Computed values

Compound & Case & Theory & Shortest bond from adsorbate C to surface Ru [Å] & Shortest bond from adsorbate H to surface Ru [Å] & Largest change in C-C bond length on adsorption [Å] & Largest adsorption-induced change in C-H bond length [Å] \\
\hline
CpH adsorbed on bare Ru(0001) & coverage 0.99 per nm², intact & r²SCAN+rVV10 & 2.17 & 1.95 & 0.089 & 0.043 \\